First-principles data

r2SCAN+rVV10 run on C₁₀H₁₀CoI in Cmcm finished: calculated smallest direct band-gap energy E_g,dir = 1.82 eV, calculated E_g^SOC = 1.57 eV
DFT-HSE06 run on BiGaTe in Pm finished: calculated smallest direct band-gap energy E_g,dir = 1.40 eV, calculated E_g^SOC = 0.60 eV, calculated direct band gap with SOC = 0.77 eV
DFT-HSE06 run on CrSn₂F₁₁ in Iba2 finished: calculated smallest direct band-gap energy E_g,dir = 4.32 eV, calculated E_g^SOC = 4.32 eV
GW (G0W0@r2SCAN) run on In₃GaO₆ in Ia3̄ finished: calculated smallest direct band-gap energy E_g,dir = 3.15 eV, renormalisation factor Z at the valence-band maximum = 0.77, QP renormalization factor Z_CBM = 0.84, calculated E_g^SOC = 3.07 eV, calculated direct band gap with SOC = 3.14 eV
r2SCAN+rVV10 run on Cs₂NbBrCl₆ in P1̄ finished: calculated smallest direct band-gap energy E_g,dir = 0.98 eV
r2SCAN+rVV10 run on C₈H₇N₃O₂ in P1̄ finished: calculated smallest direct band-gap energy E_g,dir = 2.98 eV
DFT-HSE06 run on α-B in R-3m finished: calculated smallest direct band-gap energy E_g,dir = 2.50 eV, calculated E_g^SOC = 2.09 eV; vs expt.: B (amorphous): smallest direct gap 2.08 eV (298 K, onset of direct absorption, tentative assignment, 0.37 um film, optical absorption); B (phase not stated): band gap 1.55 eV (298 K)
DFT-HSE06 run on Na₂HfSnTe₄ in P2/m finished: calculated smallest direct band-gap energy E_g,dir = 0.41 eV, calculated E_g^SOC = 0.21 eV, calculated direct band gap with SOC = 0.37 eV